Calculated properties

Crystal  Space group  Theory  Theoretical energy separation between the highest filled and lowest empty states [eV]
In6NP2As3  P1  HSE06  0.075